Calculated properties

compound & space group & case & theory & remark & result \\
\hline
W & Im-3m & free-standing 1.79 nm thick (110) film, 8 atomic layers, 300 K, current along [001] & RPBE on rescaled r²SCAN geometries & not checked against measurements & conductance per unit width in the ballistic limit (Fermi energy shifted by -0.2 eV) 23.6 G₀/nm; conductance per unit width in the ballistic limit (Fermi energy shifted by -0.1 eV) 23.5 G₀/nm; conductance per unit width in the ballistic limit (Fermi energy shifted by +0.1 eV) 26.9 G₀/nm; conductance per unit width in the ballistic limit (Fermi energy shifted by +0.2 eV) 28.4 G₀/nm \\
Al$_7$BN$_8$ & #8 & C$_{N}$, ordered alloy, Wyckoff position 2a, neighbors: 1 B + 3 Al, mean distance 1.83 Å & HSE06 & not checked against measurements & highest stable charge state 3 e; lowest charge state that is stable -1 e \\
hydrogenated amorphous silicon nitride (SiN:H) with 20% H (modelled as Si44N62H26) & - & reaction Si-H + H2O → Si-OH + H2 of one molecule with one Si-H bond, at one 1.49 Å bond picked for a low transition state, with the attacked Si bonded to 1 H and 3 N, and the leaving H to 1 Si & transition-state theory on r²SCAN+rVV10 & not checked against measurements; the glass is a bond-switching model; no tunnelling or back reaction & common logarithm of the preexponential factor A in s⁻¹ (T = 25 °C, zero-point contribution included) 14.8; log10 of the rate constant in s⁻¹ from the pre-reaction complex at 400 °C 9.8; lg r at 400 °C (reaction frequency r per bond in s⁻¹, gas uptake equilibrated at 1 bar) 0.4; common logarithm of the preexponential factor A in s⁻¹ (T = 400 °C, zero-point contribution included) 13.5; log10 of the rate constant in s⁻¹ from the pre-reaction complex at 900 °C 10.9; lg r at 900 °C (reaction frequency r per bond in s⁻¹, gas uptake equilibrated at 1 bar) 2.4 \\
low-density amorphous InGaZnO$_4$ (4.75 g/cm³) & - & In atom (bonded to 5 O; 3.54 Å from the defect) at an O vacancy holding two H (charge +2; as one H on metal and a hydroxyl; the missing O was bonded to 1 In and 3 Zn; nearest metals Zn at 1.9 Å, In at 1.9 Å, Zn at 2.0 Å, Zn at 3.1 Å and Zn at 3.2 Å) & LAK on r²SCAN geometries & such values missed their lab check, which had only other elements; a learned potential made the glass & ¹¹⁵In nuclear quadrupole coupling constant (C_Q) 242 MHz \\
SiF$_3$CH$_3$(a) → CH$_3$(a) + SiF$_3$(a) on the ruthenium (0001) surface & - & - & optB88-vdW//rev-vdW-DF2 & the same calculation in rev-vdW-DF2 missed its lab check & forward activation barrier from the adsorbed reactant 0.89 eV; transition-state energy referenced to the vapour-phase reactant 0.49 eV \\
the aqueous cleavage of the Si-Si bond of SiH2(OH)-SiH2OH (a cluster model of silicon) by water & - & 3 further explicit waters, in pure water, associative path & B3LYP-D4/C-PCM & this method missed its lab check & free-energy increase ΔG at 25 °C between the two states identified by ωB97M-V as setting the barrier 112.3 kJ mol⁻¹ \\
Li+B co-substituted ZnO in the zinc blende structure (cation site fractions: Li 16.7%, B 16.7%) & - & fully relaxed Zn$_{32}$Li$_8$B$_8$O$_{48}$ supercell, one special quasi-random structure & r²SCAN+rVV10 & - & V/N$_{cation}$ 21.14 Å³ \\
SiH3OC(CH3)(CHC(CH3)(O)) adsorbed on Pt(111) & - & - & rev-vdW-DF2 & this method missed its lab check; a lower, chelated state may have been missed & E$_{ads}$ (negative if bound) -1.20 eV; formation energy ΔE$_f$ with respect to gaseous CH$_4$, H$_2$O, SiH$_4$ and H$_2$ 3.95 eV \\
vacuum-separated ZrO$_2$ (101) slab containing 5 cation planes and constructed from the tetragonal structure (space group P42/nmc) & - & hkl for a 3.6 × 3.6 × 5.2 Å cell, adsorbate-free, in-plane cell optimized, areas quoted as cleaved & r²SCAN+rVV10 & not checked against measurements & lower principal in-plane strain from the bulk's lattice (positive if tensile) -3.47 %; higher principal in-plane strain from the bulk's lattice (positive if tensile) -2.32 %; energy gained by relaxing the in-plane lattice 40.7 meV per cation \\
CuAl$_2$ & #140 & interstitial-interstitial H–O complex, θ phase, 96-atom host supercell, pair separation 1.04 Å, 2 common host neighbors, H coordinated by 3 Al and O by 3 Al & PBEsol on rescaled r²SCAN geometries & not checked against measurements & binding energy E$_b$ (positive values indicate an attractive interaction) -1.550 eV \\
amorphous phase of In-Ga-Zn-O with 4:2:3 cation stoichiometry & - & O atom (bonded to 2 In and 2 Ga; 3.70 Å from the defect) at an O vacancy holding one H (charge +1; as H on metal; the missing O was bonded to 3 In and 1 Zn; nearest metals In at 2.1 Å, In at 2.3 Å, Zn at 2.3 Å, In at 2.4 Å and Zn at 3.2 Å) & r2SCAN & not checked against measurements; a learned potential made the glass; without the cell's charged background, about 0.2 eV higher per unit of positive charge; with the core hole its sign may differ & initial-state ΔBE(O 1s) vs. the O mean in the defect-free film 0.95 eV; initial-state O 1s core-level binding energy shift relative to the same atom in the defect-free structure 0.13 eV \\
near-interface V_O, a-Al$_2$O$_3$ on bixbyite In$_2$O$_3$(001) & - & 2.4 Å into the bixbyite In2O3 from interface 1, total charge +2, reaction: H in the O vacancy + H on a nearby anion → the vacancy + H2 & HISS & one path at one site in one model; the reactants have a lower arrangement; not checked against measurements & forward reaction barrier 0.84 eV; energy change of the reaction (products minus reactants) 0.60 eV \\
SiO$_2$ & #152 & α-quartz polymorph, expanded under negative hydrostatic pressure & r2SCAN & the structure may change to another form before the highest stress & hydrostatic tensile stress at a mean linear strain of 4% 5.03 GPa; hydrostatic tensile stress at a mean linear strain of 4.2% 5.97 GPa; hydrostatic tensile stress at a mean linear strain of 4.5% 6.90 GPa; hydrostatic tensile stress at a mean linear strain of 5% 8.70 GPa; hydrostatic tensile stress at a mean linear strain of 6% 12.0 GPa; hydrostatic tensile stress at a mean linear strain of 8% 17.7 GPa \\
gaseous MnBr(CO) & - & name: bromo(carbonyl)manganese & ωB97M-V//ωB97X-D3(BJ) & not checked against measurements; spin-contaminated; the ion may have a lower form & adiabatic electron affinity E$_{ea}$ 1.15 eV; vertical photodetachment energy of the anion 1.49 eV \\
SiMe2Cl2 adsorbed on TiN(111), with a full layer of NH in the places of the next N & - & coverage 1.08 per nm², intact & r²SCAN+rVV10 & an idealized termination & closest-contact distance between adsorbate H and surface H atoms not bonded to each other 2.10 Å; largest change in Si-Cl bond length on adsorption 0.013 Å \\
isolated Mo adatom on strained Rh(111) (in-plane ε$_{xx}$ = ε$_{yy}$ = −3%) & - & - & RPBE & not checked against measurements & hopping diffusion barrier E$_{hop}$ along the lowest-barrier direction 0.351 eV \\